Simulation summary

When Ni2CrS4 (Imma) is calculated with the RPA on a reaction (on r2SCAN's orbitals, with some energies from r2SCAN) (remark: from its rivals), the average potential for lithium uptake down to 0.05 V in the random phase approximation is 1.80 V.
We ran the RPA on a reaction (on r2SCAN's orbitals, with some energies from r2SCAN) on WV2O8 (Cm) (remark: from its rivals) and found that its average potential for lithium uptake down to 0.05 V in the random phase approximation is 1.54 V.
When tantalum(V) oxide (Ta2O5) (I4_1/amd) (reaction: anode_Li) is calculated with the RPA on a reaction (on r2SCAN's orbitals, with some energies from r2SCAN+rVV10) (remark: from its rivals), the average potential for lithium uptake down to 0.05 V in the random phase approximation is 0.97 V.
We ran the RPA on a reaction (on r2SCAN's orbitals, with some energies from r2SCAN+rVV10) on Zr2Sc5S8 (I4/mmm) (reaction: anode_Li) (remark: from its rivals) and found that its average potential for lithium uptake down to 0.05 V in the random phase approximation is 0.39 V.
When Sc2Zr3S5 (P-6m2) (reaction: anode_Li) is calculated with the RPA on a reaction (on r2SCAN's orbitals, with some energies from r2SCAN+rVV10) (remark: from its rivals), the average potential for lithium uptake down to 0.05 V in the random phase approximation is 0.40 V.
When ScCuS2 (P3m1) (reaction: anode_Li) is calculated with the RPA on a reaction (on r2SCAN's orbitals), the average potential for lithium uptake down to 0.05 V in the random phase approximation is 0.97 V.
When WNbS4 (Pm) is calculated with the RPA on a reaction (on r2SCAN's orbitals, with some energies from r2SCAN+rVV10) (remark: from its rivals), the average potential for lithium uptake down to 0.05 V in the random phase approximation is 1.58 V.